First-principles data

Q: What does DFT (PBEsol) give for YTiSi (space group P4/nmm)?
A: The crystallographic density D_x is 4.57 g/cm³, the energy relative to competing phases is 3 meV/atom and the density of states at the Fermi energy is 1.07 per eV per atom.

Task: estimate the r2SCAN meta-GGA result for antiperovskite ClLi3O.
Answer: crystallographic density D_x 2.10 g/cm³, energy relative to competing phases 25 meV/atom and atomization energy per atom 3.77 eV/atom

Q: What does HSE06 hybrid DFT give for triclinic Ba12O36Sr5U6Zn (space group P-1, triclinic) (nonmagnetic calculation)?
A: The crystallographic density D_x is 6.80 g/cm³.

Q: What does r2SCAN meta-GGA give for HfTaCo3Ga (space group P63mc) (no spin)?
A: The crystallographic density D_x is 12.56 g/cm³, the atomization energy per atom is 5.46 eV/atom and the density of states at the Fermi energy is 0.936 per eV per atom.